When the Ti2SeS(100) surface (space group Imm2) (8.4 Å film) is calculated with DFT (r2SCAN), the DOS within ~0.2 eV of E_F is 0.638 states/eV per atom. We ran PW91 on the RuIr(11-20) surface (space group R-3m) (5.4 Å film) and found that its DOS within ~0.2 eV of E_F is 1.291 states/eV per atom. When Zr2CSn MAX phase is calculated with DFT (PBE), the DOS within ~0.2 eV of E_F is 0.403 states/eV per atom. We ran DFT (PBE) on the Ni(311) surface (9.5 Å film) and found that its DOS within ~0.2 eV of E_F is 1.713 states/eV per atom, its DOS spin polarization near E_F is -81.08 % and its maximum local spin moment is 0.747 Bohr magnetons.